Computed values

trigonal MgZn<sub>3</sub>O<sub>4</sub> (P3m1, No. 156), +2% biaxial strain in the (0001) plane by PET-OMat-S+D3(BJ) (machine-learned potential) → mean atomic volume 12 Å3/atom
beta-brass (CuZn) (Pm-3m), -3.6% biaxial strain in the (110) plane, other dimensions held by GGA-PBE → N(E) within ~0.2 eV of E<sub>F</sub> 0.241 states/eV per atom, Fermi-surface average of v<sub>F</sub> 13.10 10⁵ m/s, strain energy 32.61 meV per atom, half-trace of the in-plane stress tensor (compression negative) -12.23 GPa
tetragonal HfTa<sub>2</sub>Nb<sub>2</sub>N<sub>5</sub> (I4mm, No. 107), I4mm order with 40% unlike pairs by r2SCAN+D3(BJ)-ATM → N(E) within ~0.4 eV of E<sub>F</sub> 0.326 states/eV per atom
hexagonal WMoS<sub>2</sub>Se<sub>2</sub> (P-6m2, No. 187), +2% uniaxial strain along [1-100] by GFN1-xTB (tight binding) → lowest optical-branch frequency at the BZ center (negative for an imaginary mode) 19.88 cm⁻¹
rhombohedral BaAu<sub>4</sub>Bi<sub>2</sub> (R-3m, No. 166), +2% biaxial strain in the (0001) plane by PET-MAD-S 1.6 (machine-learned potential) → mean atomic volume 27 Å3/atom
tetragonal GeSc<sub>2</sub>Te<sub>4</sub> (I-4m2, No. 119) by GGA-PBEsol → mass density 5.709 g cm⁻³, ⟨d<sub>NN</sub>⟩ 2.884 Å, unit cell dimension a 5.825 Å, unit-cell edge length c 11.54 Å, ⟨d<sub>NN</sub>⟩ (Sc site, 6-fold coordination) 2.901 Å
GaS, sheet, +1.5% uniaxial strain in its plane, at right angles to a shortest lattice vector, other dimensions held by HSE06@PBE → calculated direct band gap 3.655 eV
trigonal In<sub>3</sub>As<sub>2</sub>Sb (P3m1, No. 156) by PET-OMat-S (machine-learned potential) → mean atomic volume 32 Å3/atom
MnRuAs (P-62m), at 6 GPa by r2SCAN meta-GGA → N(E) within ~0.2 eV of E<sub>F</sub> 0.281 states/eV per atom, near-E<sub>F</sub> spin polarization -56.81 %, maximum spin magnetic moment on a single atom 3.819 μ_B
α-titanium, +1.5% uniaxial strain along [1-100], other dimensions held by GGA-PBE (remark: without LO-TO splitting) → maximum zone-center phonon frequency (no LO-TO splitting) 173 cm⁻¹
hexagonal CuIn<sub>2</sub>GeO<sub>6</sub> (P-6m2, No. 187), -2.4% biaxial strain in the (0001) plane by r2SCAN meta-GGA → unit cell dimension a 3.354 Å, unit-cell edge length c 11.79 Å, mass density 6.676 g cm⁻³, ⟨d<sub>NN</sub>⟩ 1.948 Å, minimum distance from O to its nearest neighbors 1.827 Å, longest O bond length in the first coordination shell 2.091 Å
tin monoselenide, 2D sheet, on the lattice of GeSe by GGA-PBEsol → lowest optical-branch frequency at the BZ center (negative for an imaginary mode) 33.44 cm⁻¹